First-principles data

formula	space group	system	theory	mean outward shift of the defect site's first shell of neighbours [Å]	largest shift of a host atom [Å]
Al₃Ga₂In₂Sb₇	#8	neutral In vacancy (site 1 of 2), supercell size: 42 atoms	r²SCAN	-0.412	0.501
In₃P₂As	#156	neutral As vacancy, supercell size: 24 atoms	PBEsol	-0.192	0.339
Sn₂Si₃GeN₈	#6	neutral N vacancy (site 3 of 8), supercell size: 28 atoms	r²SCAN	0.017	0.168
ZrO₂	#29	neutral O vacancy (3-fold site), supercell size: 24 atoms	PBEsol	0.020	0.080
Al₁₂WNbTa₂	#47	neutral Al vacancy (site 2 of 6), supercell size: 32 atoms	PBEsol	-0.035	0.075
AlRu₂Nb	#123	neutral Ru vacancy, supercell size: 32 atoms	PBE	-0.038	0.103
MoTaS₂Se₂	#187	neutral Se vacancy, supercell size: 24 atoms	PBE+D3(BJ)	-0.046	0.049
η2-AlCu	C2/m	neutral Cu vacancy (site 3 of 3), 30-atom cell	PBEsol	-0.043	0.131
tetragonal MgF₂	-	neutral F vacancy, supercell size: 24 atoms	PBEsol	0.006	0.020
CsKH2F4	I422	neutral Cs vacancy, under -1.5% of biaxial strain in the (001) plane, 32-atom cell	PBEsol	0.029	0.951
Si₄C₃Ge	#38	neutral Ge antisite on the C site (site 2 of 2), supercell size: 32 atoms	r²SCAN	0.289	0.295
HfSnSi2O8	Cmm2	neutral O vacancy (site 4 of 4), 24-atom cell	PBE	-0.070	0.405
CrTaO4	Cmmm	neutral O vacancy (next to 2 Cr and 1 Ta), 24-atom cell	PBEsol	0.136	0.278
AlIn₂Sc₄N₇	#160	neutral In vacancy (site 2 of 2), supercell size: 42 atoms	PBE	0.125	0.175
InAlP2	P3m1	neutral In vacancy, 36-atom cell	PBEsol	-0.345	0.434
GaInAsSb	P3m1	neutral As vacancy (next to 4 In), 36-atom cell	PBE	-0.362	0.434
Co₃YB₂	#191	neutral Y vacancy, supercell size: 36 atoms	PBE	-0.019	0.313
HfZr3O8	Pmm2	neutral Hf-on-Zr antisite (site 2 of 2), 24-atom cell	r²SCAN	-0.024	0.024
MgSiO3	R32	neutral Mg vacancy, 40-atom cell	PBE	0.087	0.353
GaSc₂Y₃N₆	#156	neutral Sc antisite on the Y site (site 3 of 3), supercell size: 36 atoms	PBEsol	-0.070	0.082
MnTi2SnO6	R3	neutral Mn vacancy, 40-atom cell	PBEsol	0.187	0.431
CdPb₅Te₆	#2	neutral Te vacancy (next to 6 Pb), supercell size: 24 atoms	PBE	-0.060	0.150
double perovskite OsNaBa₂O₆	-	neutral Ba vacancy, supercell size: 30 atoms	PBE	0.073	0.133
La₃Cs₃Si₂I₄	#9	neutral I vacancy (site 2 of 4), supercell size: 24 atoms	PBE	-0.023	0.256